* fcc Cu(111) on top of hexagonal ZnS(0001)A [4H polytype]: r2SCAN+rVV10 (remark: this method failed a lab check: work of separation) work of separation 1.31 J/m²
* tetragonal MgF2(101) on top of apatite Ca5P3O12F(10-11): r2SCAN+rVV10 work of separation 0.671 J/m², shortest distance across 2.01 Å, interface dipole 1.07 eV
* rhombohedral CuAlO2(01-12) on top of cubic PbS(100): r2SCAN+rVV10 work of separation 0.674 J/m², shortest distance across 2.69 Å, interface dipole 0.488 eV
* cubic Rb3AuO(110) on top of hexagonal GaN(11-20): r2SCAN+rVV10 work of separation 0.355 J/m², shortest distance across 3.05 Å, interface dipole -2.06 eV
* rhombohedral NaBiO3(0001) on top of cubic CdTe(111)B: r2SCAN+rVV10 work of separation 0.533 J/m², shortest distance across 2.27 Å, interface dipole -2.25 eV
* Cr(110) on V-terminated V2AlC(0001) (211 MAX structure): r2SCAN+rVV10 work of separation 5.06 J/m², work of adhesion (at most twice the metal's surface energy) 5.06 J/m², contact angle 52.0 degrees, spacing 2.25 Å
* cubic SrSe(100) on top of hexagonal MoTe2(0001): r2SCAN+rVV10 work of separation 0.346 J/m², shortest distance across 3.79 Å, interface dipole -0.207 eV
* tetragonal MnIr(110) on top of 4H-CdBr2(0001) [4H polytype]: r2SCAN+rVV10 (remark: this method failed a lab check: work of separation) work of separation 0.419 J/m²